{"formula": "SiI4 adsorbed on the clean C54 TiSi2(001) surface", "case": "non-dissociative adsorption, θ = 0.64 nm⁻²", "xc": "r²SCAN+rVV10", "remark": "not checked against measurements; partly dissociated, with a bond stretched by over 18%; the thin slab distorts; the surface is metastable, as it has a lower form; at best metastable, as a reacted form is lower in r2SCAN+rVV10; a bond of the surface opens", "adsorption energy (negative if bound) [eV]": -3.46}
{"formula": "adsorbed SiHF3 on Si-terminated TaSi2(10-12)", "xc": "rev-vdW-DF2", "remark": "this method missed its lab check; some starts fell apart, so it may be short-lived", "adsorption energy (negative if bound) [eV]": -0.24, "formation energy (against HF(g), SiH4(g) and H2(g)) [eV]": -4.15}